DFT results

FeRhAl2 (space group P4/mmm) | r²SCAN | mean Bader charge (Fe): -1.30 e | mean Bader charge (Rh): -2.27 e | mean Bader charge (Al): 1.78 e
KSb2O4H2Te2 (space group R-3, #148) | r²SCAN | mean Bader charge (K): 0.88 e | mean Bader charge (Sb): 1.82 e | mean Bader charge (O): -1.30 e | mean Bader charge (H): 0.62 e | mean Bader charge (Te): -0.28 e
Rb2Bi2S3F2 (space group C2/m) | r²SCAN+rVV10 | mean Bader charge (Rb): 0.86 e | mean Bader charge (Bi): 1.53 e | mean Bader charge (S): -1.05 e | mean Bader charge (F): -0.80 e
CaPd4Al3 (space group R-3m, #166) | r²SCAN | mean Bader charge (Ca): 1.42 e | mean Bader charge (Pd): -1.65 e | mean Bader charge (Al): 1.73 e
Ru2AlGe (space group Fm-3m, #225) | r²SCAN | mean Bader charge (Ru): -1.22 e | mean Bader charge (Al): 2.11 e | mean Bader charge (Ge): 0.33 e
ordered FeSb0.5As1.5 (space group Pm, #6) | r²SCAN | mean Bader charge (Fe): 0.33 e | mean Bader charge (Sb): 0.15 e | mean Bader charge (As): -0.27 e
C9H13N3O4 (space group P-1, #2) | r²SCAN+rVV10 | mean Bader charge (C): 0.68 e | mean Bader charge (H): 0.23 e | mean Bader charge (O): -1.26 e | mean Bader charge (N): -1.35 e
K6GaAs3 (space group P21/m, #11) | r²SCAN+rVV10 | mean Bader charge (K): 0.73 e | mean Bader charge (Ga): 0.39 e | mean Bader charge (As): -1.59 e
Cs2Be2O3 (space group P21/c, #14) | r²SCAN | mean Bader charge (Cs): 0.84 e | mean Bader charge (Be): 1.73 e | mean Bader charge (O): -1.72 e
K2Mn3V2O8(OH)2 (space group C2/m, #12) | r²SCAN+U | mean Bader charge (K): 0.86 e | mean Bader charge (Mn): 1.58 e | mean Bader charge (V): 2.25 e | mean Bader charge (O): -1.22 e | mean Bader charge (H): 0.61 e
TaZn5 (space group Cmmm, #65) | r²SCAN | mean Bader charge (Ta): 0.78 e | mean Bader charge (Zn): -0.16 e
Pd9Ag2Sb (space group P4/mmm) | r²SCAN | mean Bader charge (Pd): -0.12 e | mean Bader charge (Ag): 0.15 e | mean Bader charge (Sb): 0.73 e